PBEsol+D3 predicts that Te substituting for Br (site 1 of 3) in NaGaBr4 (space group Pnma) (1 in 16) has a net spin magnetic moment per cell of 1 μB and a largest local magnetic moment (spin contribution) of 0.390 μB.